{"compound": "H-terminated Si(100)-(2×1) (one H per dimer atom) vs. a-SiO2 (4.1 OH/nm²)", "system": "initial uptake of (2,4-dimethylpentadienyl)(ethylcyclopentadienyl)ruthenium with no inhibitor, at 10 Pa precursor", "method": "transition-state theory on optB88-vdW//r2SCAN+rVV10 (no better than guessing on published processes)", "remark": "r2SCAN+rVV10 missed its lab check on sticking probabilities; first steps on ideal surfaces, not a film's selectivity; one patch of a glass that a learned potential made; the limits are for a further step that takes 1 s or no time; the slab has a lower form; this approach missed its lab check on selectivity; uptake on SiO2 is rough", "lower bound on log10 of the ratio of the uptake rate on H-terminated Si to that on SiO2 at 150 °C": -12.7, "upper limit of log10 selectivity (ratio of uptake rates) for H-terminated Si over SiO2 at 150 °C": -8.4}